Simulation summary

r²SCAN run on CsHgClF₂ in I4/mcm finished: energy of formation = -1.88 eV/atom
r2SCAN+rVV10 run on CaCo2O4 in P21/m finished: density = 4.99 g/cm³, energy above competing phases = -39 meV/atom, cohesive energy = 5.36 eV/atom
HSE06 run on KIn4Cl5 in Immm finished: theoretical band gap = 2.25 eV
r²SCAN run on HgCdP₄N₈ in P-4 finished: volume = 11.8 Å³/atom
PBE run on Rb₂HgTe₂ in Ibam finished: volume = 43.8 Å³/atom
r²SCAN run on EuPdPt in Cmcm finished: bulk modulus = 122 GPa
r2SCAN+U+rVV10 run on RbCrBrCl₂ in Ibam finished: largest atomic moment = 3.51 μB, magnetisation = 0.36 T, size of the spin polarisation at Fermi level = 100 %, lead of parallel spins over the best other order = 31.8 meV per magnetic atom
HSE06 run on half-Heusler TaFeSb finished: theoretical least direct gap = 2.44 eV